{"compound": "Sr3CuNb2O9", "space_group": "C2/m", "system": "(001) surface", "method": "r2SCAN+U+rVV10", "remark": "may be polar", "surface energy [J m-2]": 1.48}
{"compound": "orthorhombic Ni₂InPb₂Bi₄", "space_group": "Pmn2₁", "system": "(011) face, no spin", "method": "r²SCAN", "surface energy [J m-2]": 0.20}
{"compound": "cubic antiperovskite Ca₃SbN", "system": "(110) face", "method": "r²SCAN", "surface energy [J m-2]": 1.01}
{"compound": "orthorhombic CuScO₃", "space_group": "Pnma", "system": "(210) face", "method": "r²SCAN", "surface energy [J m-2]": 1.56}
{"compound": "orthorhombic ScNi₃", "space_group": "Cmcm", "system": "(310) face", "method": "r²SCAN", "surface energy [J m-2]": 2.12}
{"compound": "trigonal Sr₂OF₂", "space_group": "P3̄m1", "system": "(0001) face", "method": "r²SCAN", "surface energy [J m-2]": 0.35}
{"compound": "V24Si24SbAs22Te", "space_group": "P4mm", "system": "(001) surface", "method": "r²SCAN", "surface energy [J m-2]": 0.81}
{"compound": "SrCeGd11Cu3O24", "space_group": "P1", "system": "(101) surface", "method": "r²SCAN", "remark": "may be polar", "surface energy [J m-2]": 1.08}
{"compound": "rhombohedral KNbO₃", "system": "(112̄0) face", "method": "r2SCAN+rVV10", "surface energy [J m-2]": 1.23}
{"compound": "orthorhombic HfBi₂", "space_group": "Pnnm", "system": "(010) face", "method": "r2SCAN+rVV10", "surface energy [J m-2]": 0.91}
{"compound": "TiRhSi", "space_group": "Pnma", "system": "(112) surface", "method": "r²SCAN", "surface energy [J m-2]": 2.12}
{"compound": "La3Cu3Sn2Se2", "space_group": "I213", "system": "(110) surface", "method": "r²SCAN", "remark": "may be polar", "surface energy [J m-2]": 0.86}